Computed values

When C at an interstitial site in trigonal Pd2Al3 in P-3m1 is calculated with PBEsol + defect scattering theory (remark: not checked against measurements), the direction-averaged residual resistivity per atomic percent in the dilute limit is 30.9 μΩ cm per at.%.